Calculated properties

Calculations on Fe5Pt2PdNi2 (P4mm) with AM05 (remark: doubtful: it includes the strain energy of another functional's geometry) yield a formation energy of -0.06 eV per atom. With r2SCAN, we obtain for a (001) slab of Cr2TeO6 (ca. 9 Å thick, outermost oxygen exchanged for selenium) a density of states within about 0.2 eV of the Fermi level of 0.287 states/eV per atom, a spin polarisation near the Fermi level of 78.96 % and a largest spin moment on one atom of 3.222 μB. With r2SCAN+D3(BJ)-ATM, we obtain for S substituting for P (next to 6 Ru and 3 Ti) in TiRuP (P31m) (1 in 9) a density of states within about 0.4 eV of the Fermi level of 0.586 states/eV per atom. With rVV10, we obtain for hexagonal Ni3GeTe2 (P63/mmc) (remark: without LO-TO splitting) a highest zone-center phonon of 292 cm⁻¹. Calculations on a neutral Ag vacancy (site 3 of 4) in Ag5Cu3 (P-4m2) (32-atom cell, Cu-rich) with r2SCAN yield a formation energy of 0.89 eV. With r2SCAN, we obtain for the (100) surface plane of tetragonal Rh3Ga (I4/mmm) (3.8 Å slab) a density of states within about 0.2 eV of the Fermi level of 1.492 states/eV per atom. With PBEsol, we obtain for a (001) slab of PdNi (film thickness ~9 Å, {311}-oriented with respect to the parent cubic axes, Pt in place of the outermost Pd) a magnetic moment of 0.56 μB per atom. With SevenNet-l3i5 (machine-learned potential), we obtain for trigonal Sr6NiPt (P312) a shear modulus (Hill average) of 6.81 GPa, a Young's modulus (Hill average) of 17.75 GPa, a highest zone-centre vibration of the computed cell of 149.4 cm⁻¹, an energy of mixing from Sr3Pt and Sr3Ni in the P6322 structure of -3.016 meV/atom, a Poisson's ratio (Hill average) of 0.304 and a longitudinal speed of sound in a polycrystal of 2.538 km/s. With PBEsol, we obtain for rhombohedral KIrF6 (R-3m) a bulk modulus of 17 GPa. Calculations on Mn_{Fe} in cubic TaRuFeAl (F-43m) (site fraction 1/8) with PBEsol (remark: doubtful) yield a net spin moment of the cell of 0.333 μB and a largest spin moment on one atom of 0.217 μB. Calculations on the (11-20) surface of BaOsFeO6 (P312) (7.6 Å film) with PBEsol yield a largest spin moment on one atom of 3.684 μB. Calculations on trigonal FrAgSnF6 (P312) with SOGGA yield a formation energy of -2.25 eV per atom. Calculations on Ti4C2PSe (P-6m2) with r2SCAN yield a density of states within about 0.4 eV of the Fermi level of 0.410 states/eV per atom. Calculations on tetragonal AgCu2PSe4 (I-42m) with PBEsol yield a formation energy of -0.12 eV per atom. With HSE12s, we obtain for cubic TmPtSb (F-43m) a calculated band gap of 0.00 eV. Calculations on In2AlGa3P4As2 (C2) with PBEsol yield a formation energy of -0.32 eV per atom. With vdW-DF2, we obtain for hexagonal MnIr3 (P63/mmc) (remark: not the ground state) a calculated band gap of 0.00 eV. Calculations on Cd substituting for Ga in InGa2Al2P5 (I-4m2) (1 in 6) with HSE06 yield a calculated widest gap near the Fermi level of 1.883 eV and a calculated gap between filled and empty levels of 0.000 eV. With DD-RSH-CAM, we obtain for Ru_{Cd} in rock-salt CdS (Fm-3m) (site fraction 1/27) (remark: doubtful) a net spin moment of the cell of 0.000 μB and a largest spin moment on one atom of 0.000 μB. With vdW-DF-cx, we obtain for the (110) surface plane of L21 TiMn2Al (10.4 Å slab) (remark: doubtful) a work function of 4.59 eV. With r2SCAN, we obtain for the (110) surface plane of cubic Mg2RhAu (Fm-3m) (4.5 Å slab) a density of states within about 0.2 eV of the Fermi level of 0.327 states/eV per atom. Calculations on a neutral Na-on-Rb antisite in Rb2NaZrOF5 (I4mm) (30-atom cell, from the pure elements) with r2SCAN yield a formation energy of 0.70 eV. With r2SCAN, we obtain for the (100) surface plane of tetragonal Cs2VF4 (I4/mmm) (4.2 Å slab) (remark: not the ground state) an electron affinity of 0.56 eV. With PBEsol, we obtain for the (001) surface plane of orthorhombic AlSn4 (Ccce) (13.2 Å slab) a mean distance to the nearest neighbour of 2.858 Å, a distance between the film's outermost nuclei of 11.79 Å and a shortest distance between two atoms of 2.772 Å. With r2SCAN, we obtain for neutral v_{Ti} in cubic Ti3Ga (Pm-3n) (in the titanium-rich limit, using a cell of 32 atoms) a formation energy of 1.96 eV. Calculations on neutral Se_{Te} (site 7 of 7) in trigonal Zr3TiSeTe7 (P3m1) (simulation box of 36 atoms) with HSE06+D3(BJ) yield a density of states within about 0.4 eV of the Fermi level of 0.266 states/eV per atom. With WC, we obtain for Cu substituting for Zn in Mg5ZnGa2 (P63/mmc) (1 in 6) a density of states within about 0.4 eV of the Fermi level of 0.273 states/eV per atom. With HSE06, we obtain for O_{N} (site 5 of 5) in trigonal Ga7AlN5P3 (P3m1) (site fraction 1/15) a substitution energy of -1.15 eV. Calculations on a neutral B vacancy in HgB2C8N8 (P-3m1) (38-atom cell) with r2SCAN+D3(BJ) yield a net spin moment of the cell of 1 μB and a largest spin moment on one atom of 0.557 μB. With LDA, we obtain for the (111) surface plane of cubic PtCu3 (Pm-3m) (8.5 Å slab) a work function of 5.33 eV. Calculations on orthorhombic InB4P5 (Imm2) with r2SCAN yield a density of states within about 0.4 eV of the Fermi level of 0.052 states/eV per atom. With LDA, we obtain for C_{P} in tetragonal ZrP2S6 (P42/m) (site fraction 1/8) a calculated widest gap near the Fermi level of 1.323 eV and a calculated gap between filled and empty levels of 0.000 eV.